| Formula | Symmetry | System | Theory | Calculated electronic band gap [eV] | expt. |
|---|---|---|---|---|---|
| gadolinium cobalt sulfide GdCo2S | P4mm | - | r²SCAN | 0.00 | - |
| Bi2TeS2 | C2/m | - | HSE06 | 0.75 | - |
| ytterbium indium tantalum oxide Yb2InTaO6 | P2_1/c | - | r²SCAN | 0.27 | - |
| LiAgAl2S4 | Pc | start: r²SCAN | GW (G0W0@r2SCAN) | 4.51 | - |
| cesium strontium antimonide Cs4SrSb2 | I-42d | - | PBE | 0.00 | - |
| K2AgAuI6 | C2/m | - | r2SCAN+rVV10 | 0.74 | - |
| ordered MgHf0.5Ti0.5O3 | R3 | - | HSE06 with spin-orbit coupling | 5.57 | - |
| LiMnCoAs | F-43m | - | r²SCAN | 0.00 | - |
| bismuth cobalt technetium oxide Bi4Co3TcO12 | Pmm2 | - | r²SCAN | 0.12 | - |
| cubic NaSbO3 | Fd-3m | - | HSE06 | 3.53 | NaSbO3 (ilmenite, R-3): band gap 3.6 eV |
| FeCo3 intermetallic | P6_3/mmc | - | r²SCAN | 0.00 | - |
| Ruddlesden-Popper Mn2K3F7 | - | - | HSE06 | 4.95 | - |
| sodium magnesium sulfide Na6MgS4 | P6_3mc | - | r²SCAN | 3.17 | - |
| manganese scandium osmium oxide Mn2ScOsO6 | R3 | - | r2SCAN+U | 1.28 | - |
| InLiSiTe4 | I-4 | - | HSE06 | 2.06 | - |
| Ti2NbGa intermetallic | I4/mmm | - | r²SCAN | 0.00 | - |
| zircon VLuO4 | - | - | HSE06 | 4.48 | band gap 3.8 eV (single crystal) |
| Li3PS4 | Pnma | - | DD-r2SCANH | 4.54 | - |
| protactinium osmium boride PaOs4B4 | P4_2/n | - | PBEsol | 0.00 | - |
| tetragonal BiOI | P4/nmm | - | HSE06 with spin-orbit coupling | 1.89 | band gap 1.73 eV |
| chromium oxide Cr2O3 | R-3c | - | HSE06 | 4.55 | band gap 3.3 eV (mostly optical) |
| Cu2ZnO2 | P41212 | - | HSE06 | 1.76 | - |
| TlLuC2O6 | C2/c | - | DD-r2SCANH with spin-orbit coupling | 6.76 | - |
| Y3Ni2Ge3Si | P-62m | - | r²SCAN | 0.00 | - |